First-principles data

DFT (r2SCAN) predicts that CrAu3 (Pm-3m) (remark: doubtful) has a largest atomic spin magnetic moment of 4.077 μ_B.

HSE12 gives BaSrCrTaO6 (F-43m) (remark: not the ground state) a largest atomic spin magnetic moment of 2.598 μ_B.

DD-RSH-CAM gives CdI2-type vanadium(II) iodide (P-3m1) (uniaxially strained by +3% along [1-100]) a largest atomic spin magnetic moment of 2.857 μ_B.

PBE0 gives YCrF6 (R-3) ((0001) in-plane biaxial strain of -3%) a largest atomic spin magnetic moment of 2.576 μ_B, an E(ε) − E(0) of 2.309 meV/atom and an average in-plane stress (tensile positive) of -0.568 GPa.

r²SCAN+D3(BJ)-ATM predicts that Cs2KMoBrF5 (I4mm) ((001) in-plane biaxial strain of -1.5%) has a largest atomic spin magnetic moment of 1.955 μ_B, an E(ε) − E(0) of 1.883 meV/atom and an average in-plane stress (tensile positive) of -0.857 GPa.

PBEsol+SOC gives CuNiGe3O8 (Cm) a largest atomic spin magnetic moment of 1.572 μ_B and a highest atom-resolved orbital moment mL in absolute value of 0.201 μ_B.

optB88-vdW+U+SOC gives Cs2SrMnI2Br4 (I4/mmm) a largest atomic spin magnetic moment of 4.589 μ_B and a highest atom-resolved orbital moment mL in absolute value of 0.006 μ_B.

PBEsol+SOC predicts that TiV2MoO6 (R3) has a largest atomic spin magnetic moment of 1.670 μ_B and a highest atom-resolved orbital moment mL in absolute value of 0.028 μ_B.

MS-B86bl predicts that Rb3Cr3Se2S4 (P1) has a largest atomic spin magnetic moment of 3.079 μ_B.

HISS predicts that Mg2V2IBr7 (Cm) (remark: not the ground state) has a largest atomic spin magnetic moment of 2.738 μ_B.

rVV10 predicts that FeCl4 (Cmmm) has a largest atomic spin magnetic moment of 1.661 μ_B.

DFT (r2SCAN) gives CsRb3Cu2O4 (Amm2) a largest atomic spin magnetic moment of 0.417 μ_B.